DFT results

transition-state theory on HSE06-D3(BJ)//r2SCAN+rVV10 gives (cyclopentadienyl)tris(dimethylamido)hafnium adsorbed on a full inhibitor layer of acetylacetone (enol) (bound by Hacac + OH* → C5H7O2* + H2O; 3.3 per nm²), less one molecule per cell, on a-HfO₂ (6.7 OH/nm²) (in-plane cell area 1.19 nm², pressure of the gas 10 Pa) (remark: not checked against measurements; one patch of a glass that a learned potential made; with estimated vibrations) a log10 θ_mol,eq (fractional, non-reactive) at 250 °C of -8.4.